MACE-MPA-0 (machine-learned potential) gives NaDyS₂ (space group R-3m, #166) (biaxial ε∥ = +2%, (11-20) plane) a lowest q = 0 optical phonon frequency ν_opt (minus sign if imaginary) of 102.8 cm⁻¹. DFT (PBEsol) gives GeSe₂ (space group Pa-3, #205) (at the lattice parameters of PbSe₂) a lowest q = 0 optical phonon frequency ν_opt (minus sign if imaginary) of -106.8 cm⁻¹.